| formula | system | functional | remark | initial-state ΔBE(Zn 1s) vs. the Zn mean in the defect-free film [eV] | Zn 1s binding energy shift in the initial-state approximation, relative to the same atom without the defect [eV] |
|---|---|---|---|---|---|
| amorphous In-Zn oxide (In:Zn = 1:3) | Zn atom (bonded to 5 O; to 4 O without the defect; 2.64 Å from the defect) at interstitial H (charge -1; as a hydroxyl; nearest metals Zn at 2.2 Å, Zn at 2.4 Å, Zn at 2.5 Å, Zn at 2.5 Å and Zn at 2.6 Å) | r2SCAN | not checked against measurements; a learned potential made the glass; it may ionize in a larger cell; metals trap two of the electrons, and in HSE06 such forms are almost never as stable as charge +1; without the cell's charged background, about 0.2 eV higher per unit of positive charge; with the core hole its sign may differ | -0.49 | -0.31 |
| amorphous In-Ga-Zn oxide (In:Ga:Zn = 1:3:6) | Zn atom (with a share of the trapped electrons; neighbours O at 1.99, 2.13 and 2.15 Å; H at 2.20 Å; nearest metal Zn at 2.53 Å; 1.63 Å from the defect) at an O vacancy holding one H (charge -1; as H on metal; the missing O was bonded to 1 In, 1 Ga and 2 Zn; nearest metals Zn at 1.6 Å, Zn at 1.8 Å, Ga at 2.2 Å, In at 2.3 Å and Zn at 2.6 Å) | r2SCAN | not checked against measurements; a learned potential made the glass; it may ionize in a larger cell; metals trap two of the electrons, and in HSE06 such forms are almost never as stable as charge +1; without the cell's charged background, about 0.2 eV higher per unit of positive charge; with the core hole its sign may differ | 0.44 | 0.49 |
| amorphous In-Zn oxide (In:Zn = 1:2) | Zn atom (bonded to 5 O; 3.29 Å from the defect) at interstitial H (charge -1; as H on metal; nearest metals In at 1.9 Å, In at 2.0 Å, Zn at 2.8 Å, In at 2.9 Å and Zn at 3.1 Å) | r2SCAN | not checked against measurements; a learned potential made the glass; usually not the lowest form at this charge; without the cell's charged background, about 0.2 eV higher per unit of positive charge; with the core hole its sign may differ | -0.11 | -0.09 |
| non-crystalline In–Ga–Zn oxide with [In]:[Ga]:[Zn] = 2:1:3 | Zn atom (bonded to 4 O; 3.23 Å from the defect) at an O vacancy holding one H (charge -1; as H on metal; the missing O was bonded to 1 In and 2 Zn; nearest metals Zn at 1.2 Å, In at 1.8 Å, Zn at 2.0 Å, Zn at 3.2 Å and Zn at 3.3 Å) | r2SCAN | not checked against measurements; a learned potential made the glass; it may ionize in a larger cell; metals trap two of the electrons, and in HSE06 such forms are almost never as stable as charge +1; without the cell's charged background, about 0.2 eV higher per unit of positive charge; with the core hole its sign may differ | -0.45 | -0.02 |
| a-InGaZnO4 cooled at a rate of 3 × 10¹² K/s | Zn atom (bonded to 5 O; 2.50 Å from the defect) at interstitial H (charge +1; as a hydroxyl; nearest metals Zn at 2.3 Å, Zn at 2.4 Å, Zn at 2.5 Å, Ga at 2.6 Å and In at 2.9 Å) | r2SCAN | not checked against measurements; a learned potential made the glass; includes a lasting rearrangement of the glass; without the cell's charged background, about 0.2 eV higher per unit of positive charge; with the core hole its sign may differ | -0.49 | -0.31 |
| non-crystalline In–Ga–Zn oxide with [In]:[Ga]:[Zn] = 5:1:3 | Zn atom (bonded to 4 O; 2.98 Å from the defect) at an O vacancy (charge +2; the missing O was bonded to 2 In and 2 Zn; nearest metals In at 2.1 Å, Zn at 2.4 Å, In at 2.5 Å, Zn at 2.7 Å and Zn at 2.9 Å) | r2SCAN | not checked against measurements; a learned potential made the glass; includes a lasting rearrangement of the glass; without the cell's charged background, about 0.2 eV higher per unit of positive charge; with the core hole its sign may differ | -0.08 | 0.04 |
| a-GaZnO (Ga:Zn = 1:5) | Zn atom (bonded to 4 O; 3.42 Å from the defect) at an O vacancy (charge +2; the missing O was bonded to 2 Ga and 1 Zn; nearest metals Ga at 2.1 Å, Zn at 2.6 Å, Zn at 3.0 Å, Ga at 3.3 Å and Zn at 3.4 Å) | r2SCAN | not checked against measurements; a learned potential made the glass; without the cell's charged background, about 0.2 eV higher per unit of positive charge; with the core hole its sign may differ | 0.11 | 0.20 |
| a-InZnO (In:Zn = 1:5) | Zn atom (bonded to 4 O; 3.92 Å from the defect) at interstitial H (charge -1; as H on metal; nearest metals Zn at 1.7 Å, Zn at 1.8 Å, Zn at 2.2 Å, Zn at 2.7 Å and Zn at 2.7 Å) | r2SCAN | not checked against measurements; a learned potential made the glass; usually not the lowest form at this charge; without the cell's charged background, about 0.2 eV higher per unit of positive charge; with the core hole its sign may differ | 0.31 | -0.18 |
| non-crystalline In–Ga–Zn oxide with [In]:[Ga]:[Zn] = 5:1:6 | Zn atom (bonded to 4 O; to 5 O without the defect; 2.78 Å from the defect) at an O vacancy holding one H (charge -1; as H on metal; the missing O was bonded to 3 In and 1 Zn; nearest metals Zn at 1.7 Å, In at 1.9 Å, In at 2.7 Å, Zn at 3.1 Å and In at 3.2 Å) | r2SCAN | not checked against measurements; a learned potential made the glass; metals trap two of the electrons, and in HSE06 such forms are almost never as stable as charge +1; without the cell's charged background, about 0.2 eV higher per unit of positive charge; with the core hole its sign may differ | 0.32 | 0.18 |
| non-crystalline In–Ga–Zn oxide with [In]:[Ga]:[Zn] = 2:1:2 | Zn atom (with a share of the trapped electrons; neighbours O at 1.95, 2.01 and 2.07 Å; nearest metal Ga at 2.41 Å; 1.89 Å from the defect) at an O vacancy holding one H (charge -1; as H on metal; the missing O was bonded to 1 In, 1 Ga and 1 Zn; nearest metals Ga at 1.8 Å, Zn at 1.9 Å, Zn at 2.5 Å, In at 2.7 Å and Ga at 3.6 Å) | r2SCAN | not checked against measurements; a learned potential made the glass; it may ionize in a larger cell; metals trap two of the electrons, and in HSE06 such forms are almost never as stable as charge +1; without the cell's charged background, about 0.2 eV higher per unit of positive charge; with the core hole its sign may differ | 0.25 | 0.18 |
| non-crystalline In–Ga–Zn oxide with [In]:[Ga]:[Zn] = 1:1:2 | Zn atom (bonded to 4 O; 3.25 Å from the defect) at interstitial H (charge -1; as a hydroxyl; nearest metals Ga at 2.3 Å, Ga at 2.4 Å, In at 2.8 Å, In at 2.8 Å and Zn at 2.9 Å) | r2SCAN | not checked against measurements; a learned potential made the glass; it may ionize in a larger cell; metals trap two of the electrons, and in HSE06 such forms are almost never as stable as charge +1; includes a lasting rearrangement of the glass; without the cell's charged background, about 0.2 eV higher per unit of positive charge; with the core hole its sign may differ | 0.31 | -0.18 |
| non-crystalline In–Ga–Zn oxide with [In]:[Ga]:[Zn] = 1:1:4 | Zn atom (bonded to 4 O; 2.81 Å from the defect) at an O vacancy holding one H (charge +1; as H on metal; the missing O was bonded to 1 In and 2 Zn; nearest metals Zn at 1.7 Å, Zn at 1.7 Å, Zn at 2.8 Å, In at 3.0 Å and In at 3.3 Å) | r2SCAN | not checked against measurements; a learned potential made the glass; includes a lasting rearrangement of the glass; without the cell's charged background, about 0.2 eV higher per unit of positive charge; with the core hole its sign may differ | -0.34 | -0.36 |